r²SCAN with semicore states gives an O atom (bonded to 2 Ga and 2 Zn at 1.92 to 2.11 Å) in amorphous Ga-Zn oxide (Ga:Zn = 1:1) (defect-free, quenched sample 6) (remark: such values missed their lab check; a learned potential made the glass) a ¹⁷O QCC (C_Q) of 1.97 MHz.

LAK on r²SCAN geometries predicts that an O atom (bonded to 2 Ga and 1 Zn; 3.74 Å from the defect) at interstitial H (charge -1; as H on metal; nearest metals Ga at 1.6 Å, In at 2.2 Å, Zn at 2.6 Å, Zn at 2.7 Å and Ga at 3.6 Å) in amorphous In-Ga-Zn-O (In:Ga:Zn = 1:1:2) (remark: such values missed their lab check; a learned potential made the glass; usually not the lowest form at this charge; includes a lasting rearrangement of the glass) has a ¹⁷O QCC (C_Q) of 3.85 MHz.